Simulation summary

## AlCuMn2 (Pmmm), +0.75% [010]/[100] shear strain
PBEsol results
density of states within about 0.2 eV of the Fermi energy: 0.804 states/eV per atom
avg. Fermi velocity vF: 3.145 10⁵ m/s
spin polarization P close to the Fermi level: -35.92 %
maximum atom-resolved spin moment: 2.628 μB
ΔE vs. the undeformed cell: 0.284 meV per atom

## Zn3LuPAs2 (P-6m2)
PBEsol+U results
V/N: 24.2 A^3/atom

## Hf2BaSrO6 (P4/mmm)
PBE results
remark: without LO-TO splitting
highest phonon wavenumber at q = 0 (without LO–TO splitting): 750 cm-1

## BiSnCuIn (P3m1)
r2SCAN results
formation enthalpy: 0.10 eV per atom

## GeSb2Se4, nanosheet
PBE results
remark: doubtful
E_vac − E_CBM: 4.84 eV

## NbPbO3 (Pm-3m)
LDA results
V/N: 12.9 A^3/atom

## NiPtCoMn (Imma), -1% (001) biaxial strain
PBEsol results
maximum first-shell Pt–neighbour separation r_max: 2.582 Å
relative change in the (001) interplanar spacing: 0.557 %

## tetragonal Ruddlesden-Popper Hf2Sr3O7 (I4/mmm)
r2SCAN results
V/N: 14.7 A^3/atom

## tetragonal barium dioxide
GW (G₀W₀@PBE) results
theoretical direct gap Eg,dir: 3.921 eV

## In2PSb (P-4m2)
PBEsol results
remark: doubtful
elastic constant C44: 30.17 GPa
VRH Poisson's ratio: 0.317
empirical Vickers hardness estimate: 3.273 GPa
longitudinal wave speed cL in a polycrystal: 3.899 km s⁻¹
shear sound speed (polycrystalline): 2.017 km s⁻¹
θD from elastic constants: 216.9 K

## GaPtMg2 (F-43m)
SevenNet-0 (machine-learned potential) results
remark: without LO-TO splitting
highest phonon wavenumber at q = 0 (without LO–TO splitting): 264 cm-1

## Si2GeC (Cm)
PBEsol results
shortest C nearest-neighbour distance: 1.898 Å
maximum first-shell C–neighbour separation r_max: 2.030 Å

## VMoSe4 (Pc)
PBE results
remark: doubtful: it includes the strain energy of another functional's geometry
formation enthalpy: -0.30 eV per atom

## Nb2Ta2ZrN5 (I4/mmm)
PET-OMAD-S (machine-learned potential) results
formation enthalpy: -1.31 eV per atom

## Ti2SiGe (Pmmm)
PBE results
a-axis lattice constant: 3.666 Å
b: 3.792 Å
cell parameter along the c axis: 4.443 Å
D_calc: 5.281 g/cm3
nearest-neighbor distance averaged over all atoms: 2.637 Å

## Al12Mo (Im-3), +2.25% [110]/[001] shear strain
PBE results
density of states within about 0.4 eV of the Fermi energy: 0.318 states/eV per atom